DFT results

Compound  Case  Functional  Remark  Core-level Ti 2p3/2 binding energy (from the Fermi level, calibrated to one measured line) [eV]
clean TiN(100) slab  surface Ti atom (bonded to 5 N, and to O of the adsorbate; level with the adsorbate-free surface's top heavy atom; one of 2 alike) beside reacted EtCOOH (split into C3H5O2 (on Ti) and H (on Ti)), surface coverage 0.86 nm⁻²  r²SCAN ΔSCF on r²SCAN+rVV10 geometries  its lab check passed, but had no case like this; its calibration, in a metal, may not carry over; other products may be lower  455.13
bare C54-phase TiSi2(001)  surface Ti atom (bonded to 8 Si, and to Cl and Mo of the adsorbate; 0.1 Å above the adsorbate-free surface's top heavy atom) beside reacted MoO2Cl2 (split into ClMoO2 (on Si and Ti) and Cl (on Ti)), surface coverage 0.64 nm⁻²  r²SCAN ΔSCF on r²SCAN+rVV10 geometries  its lab check passed, but had no case like this; the thin slab distorts; the surface is metastable, as it has a lower form; its calibration, in a metal, may not carry over; other products may be lower  453.99